Calculations on the surface step NH3* + F* ⟶ NH2* + HF* on Al3Ta(110) terminated by Al with harmonic transition-state theory on RPBE//rev-vdW-DF2 (remark: a lower minimum lies just before the saddle) yield a log10 of the forward rate constant in s⁻¹ (200 °C, per site at unit coverages) of -1.4, a log10 of the forward rate constant in s⁻¹ (300 °C, per site at unit coverages) of 1.0 and a log10 of the forward rate constant in s⁻¹ (400 °C, per site at unit coverages) of 2.7.
Calculations on the reaction [C4H7O]* + Hf(OtBu)4 → OtBu* + [C4H7O]Hf(OtBu)3* (Hf(OtBu)4 = tetrakis(tert-butoxo)hafnium) at a full inhibitor layer of butanal (bound by butanal → C4H7O* + ½ H2; 4.0 per nm²), less one molecule per cell, on bare tungsten(110) (1.48 nm² cell, gas at 10 Pa) with transition-state theory on optB88-vdW//r2SCAN+rVV10 (remark: not checked against measurements; from a constrained structure, not a true saddle; the final products' energy is unknown; with estimated vibrations) yield a log10 of the net rate per site in s⁻¹, ignoring competing reactions (150 °C) of -26.8, a log10 of the net rate per site in s⁻¹, ignoring competing reactions (250 °C) of -23.0 and a log10 of the net rate per site in s⁻¹, ignoring competing reactions (350 °C) of -20.5.
With ωB97X-D3(BJ), we obtain for gaseous GeMe(NH2)2⁺ (singlet, cation of: diamido(methyl)germanium) a Ge-C distance of 1.905 Å, a Ge-N distance (center to ligand) of 1.746 Å, a C-Ge-N angle of 122 degrees and a N-Ge-N angle of 116 degrees.
Calculations on gaseous Mo(iPrCp)2H2 (name: dihydridobis(isopropylcyclopentadienyl)molybdenum) with B2GP-PLYP-D3(BJ)//ωB97X-D3(BJ) (remark: not checked against measurements; the ion is at best metastable) yield an adiabatic electron affinity of -0.61 eV and an anion vertical detachment energy of 0.48 eV.
With r2SCAN meta-GGA, we obtain for the interfacial boron interstitial in coincidence-matched Al3Sc(111)/TiN(111) with the TiN slab terminated by Ti (one solute atom per 0.87 nm², matched at 1:4 surface cells, rotated by 0°, TiN strained by -3.4% and -3.4%) (remark: not checked against measurements; an idealized interface, with no sites tried inside the TiN) a segregation energy from an interstitial site in bulk Al3Sc (negative if bound) (most stable site) of -0.46 eV.
With PBEsol ΔSCF on r2SCAN+rVV10 geometries, we obtain for a C atom (in a molecule with no bond to the surface; bonded to 3 F and C; one of 2 alike) of intact adsorbed hexafluoroacetylacetone (enol) on (101) face of alpha-cristobalite SiO2 carrying 4.9 hydroxyls per square nanometre as single silanols (coverage 0.61 per nm²) (remark: its lab check passed, but had no case like this) a core-level C 1s binding energy (from the vacuum level of the adsorbate-free surface, calibrated to one measured line) of 298.54 eV.
Calculations on pseudomorphic Ni on Au(110) (2 monolayers) with r2SCAN+rVV10 (remark: two layers have merged into one denser, buckled layer) yield a work function of 5.04 eV, a shortest distance from the first layer to substrate Au of 2.70 Å, a Bader charge per atom of the first layer of 0.16 e, a magnitude of the top layer's Hirshfeld spin moment per atom of 0.91 μB and a top layer's d-band centre relative to the Fermi level of -1.80 eV.
Calculations on an O atom (bonded to C; one of 3 alike) of intact adsorbed W(CO)6 on clean α-Al2O3(0001) (coverage 0.73 per nm²) with r2SCAN ΔSCF on r2SCAN+rVV10 geometries (remark: its lab check passed, but had no case like this) yield an initial-state part of the O 1s shift (relative to the substrate's own line) of 5.54 eV.